First-principles data

Ba<sub>2</sub>NiPdSb<sub>2</sub> (barium nickel palladium antimonide) (space group P-6m2) by r²SCAN+rVV10 → formation energy -0.85 eV per atom
La<sub>2</sub>Ir<sub>4</sub>GaSi<sub>3</sub> (lanthanum iridium gallium silicide) (space group P-4m2) by r²SCAN → formation energy -1.05 eV per atom
Rh<sub>2</sub>ZnSi (rhodium zinc silicide) (space group P4/mmm) by r²SCAN → formation energy -0.72 eV per atom
UMn2Al10 (space group Cmcm) by r²SCAN → formation energy -0.24 eV per atom
CaFeSiO4·H2O (space group Cc) by r²SCAN+U → formation energy -2.31 eV per atom
Nb3In (space group P4/mmm) by r²SCAN → formation energy -0.09 eV per atom
CeMg<sub>2</sub>Si<sub>2</sub> (cerium magnesium silicide) (space group P4/mmm) by r²SCAN → formation energy -0.48 eV per atom
BaPd3Te2 (space group C2/m) by r²SCAN → formation energy -0.79 eV per atom
Cs<sub>2</sub>EuBr<sub>4</sub> (cesium europium bromide) (space group I4/mmm) by r²SCAN+rVV10 → formation energy -2.15 eV per atom
MnFeIrSi (manganese iron iridium silicide) (space group F-43m) by r²SCAN → formation energy -0.41 eV per atom
SbAtBr<sub>2</sub> (space group C2/m) by r²SCAN+rVV10 → formation energy -0.50 eV per atom
Cu<sub>4</sub>Te<sub>5</sub>O<sub>12</sub>Cl<sub>4</sub> (space group P4/n) by r²SCAN → formation energy -0.96 eV per atom
Y2C (space group Cmcm) by r²SCAN → formation energy -0.33 eV per atom
Li<sub>2</sub>CaHfCl<sub>8</sub> (lithium calcium hafnium chloride) (space group P-1) by r²SCAN+rVV10 → formation energy -2.29 eV per atom
Hf<sub>5</sub>ZnSb<sub>3</sub> (hafnium zinc antimonide) (space group P6<sub>3</sub>/mcm) by r²SCAN → formation energy -0.57 eV per atom
BaLiSbCl<sub>6</sub> (space group P312) by r²SCAN+rVV10 → formation energy -1.90 eV per atom
Ni-Rh-Zn compound Ni<sub>14</sub>RhZn (space group Amm2) by r²SCAN → formation energy 0.00 eV per atom
TiNi15Si4 (space group P4/mmm) by r²SCAN → formation energy -0.44 eV per atom
Hf-Rh-Cu compound Hf<sub>3</sub>Rh<sub>2</sub>Cu (space group P4/mmm) by r²SCAN → formation energy -0.64 eV per atom
CsHgIrF<sub>6</sub> (cesium mercury iridium fluoride) (space group P312) by r²SCAN → formation energy -1.94 eV per atom
Ba2Pd2Al3 (space group C2/m) by r²SCAN → formation energy -0.62 eV per atom
ZrTiAg (space group P4/nmm) by r²SCAN → formation energy -0.05 eV per atom
Ca-Ga compound Ca<sub>3</sub>Ga<sub>2</sub> (space group P4/mbm) by r²SCAN → formation energy -0.41 eV per atom
Ag<sub>3</sub>IO<sub>6</sub> (space group C2/m) by r²SCAN → formation energy -0.19 eV per atom